{"formula": "gas-phase dissociative electron attachment e⁻ + SiHMe(OEt)2 → SiH(OEt)2⁻ + CH3", "xc": "ωB97M-V//ωB97X-D3(BJ)", "remark": "not checked against measurements", "thermochemical threshold energy at 0 K [eV]": 2.71}